Simulation summary

According to PBEsol, the Σ37 (610)[001] symmetric tilt grain boundary in fcc Rh (remark: not checked against measurements) has an interfacial work of separation of 4.23 J m⁻². At the RPBE level, the Σ11 (110)/(-7 -7 12)[1-10] asymmetric tilt grain boundary in bcc Mo (remark: not checked against measurements) shows an interfacial work of separation of 3.55 J m⁻². At the PBEsol level, an asymmetric Σ3 (552)//(112) tilt boundary about [1-10] in BCC W (remark: not checked against measurements) shows an interfacial work of separation of 5.40 J m⁻². According to r²SCAN, the Σ49 (853)[-111] symmetric tilt grain boundary in fcc Ir (remark: not checked against measurements) has an interfacial work of separation of 4.57 J m⁻².